Computed values

PW91 run on FeCo2 [P-3m1], (0001) face, t_film = 6.2 Å (remark: doubtful: it includes the strain energy of another functional's geometry) finished: surface energy = 2.14 J/m^2